Within HSE, Rh on W's site in 2H-WS2 [P63/mmc] is found to have a nearest-neighbour Rh–S distance, charge state +1 of 2.28 Å, a distance of the Rh atom from the lattice site, charge +1 of 0.37 Å, a nearest-neighbour Rh–S distance, charge state 0 of 2.27 Å, a distance of the Rh atom from the lattice site, charge 0 of 0.48 Å, a nearest-neighbour Rh–S distance, charge state -1 of 2.28 Å and a distance of the Rh atom from the lattice site, charge -1 of 0.55 Å.
A surface Cu atom (bonded to 9 Cu, and to Zn of the adsorbate; level with the adsorbate-free surface's top heavy atom; one of 3 alike) beside reacted ZnCl2 (split into ClZn (on Cu) and Cl (on Cu)) on pristine copper (111) substrate (areal coverage of 1.14 per square nanometer) was studied in r²SCAN on r²SCAN+rVV10 geometries (remark: other products may be lower), where its ground-state Bader charge of Cu equals -0.07 e and its QTAIM charge of Cu in the presence of the core hole, including the hole's charge equals 0.43 e.
Within PW6B95-D3(BJ)//ωB97X-D3(BJ), the gas-phase oxidative addition Rh(C2H4)Cp + CH3OH → RhH(C2H4)(CH3O)Cp (remark: the same calculation in ωB97M-V missed its lab check on transition metals' reaction enthalpies) is found to have a heat of reaction ΔH at 298 K of -21.7 kJ mol⁻¹.
Within LDA on r²SCAN+rVV10 geometries, La substituting for Hf paired with an O vacancy at the 180° domain wall on (010) in polar orthorhombic (Pca2₁) Hf0.5Zr0.5O2 (tetragonal pattern preserved, polar layers aligned, layered cation ordering along c, charge state +1, defect at (0, 0, 0) and (0.25, -0.25, 0.25) in the nonpolar parent cell, 3-fold coordinated O site, one defect per 53 Å² of wall area, wall motion with O remaining inside its cation tetrahedron) (remark: not checked against measurements; the defect changes its form as the wall passes; a layer can be half reversed, so the wall's places are only nominal; the defect's form is only metastable; the wall slides freely from some places; uncorrected for its images' field, which can attract the wall) is found to have a barrier to the wall stepping through the defect in the more favourable direction of 0.038 eV and an activation energy for the domain wall to step through the defect (harder direction) of 1.464 eV.